Calculated properties

Calculations on Ca2AgTa3O10 (space group I-4m2) with DFT (r2SCAN) (remark: or more) yield an effective electron mass m_n* in the direction of largest mass of 50 m₀ and an effective hole mass m_h* along the direction of largest mass of 50 m₀. Calculations on LiCaAuSn (space group F-43m) with DFT (r2SCAN) yield a V/N of 20.4 A^3/atom. Calculations on Fe3PdPt2 (space group Cmmm) with r²SCAN+rVV10 yield a magnetic moment per atom of 1.77 μB per atom. With r²SCAN+rVV10, we obtain for Nb2CO2 (space group P-3m1) a V/N of 11.7 A^3/atom.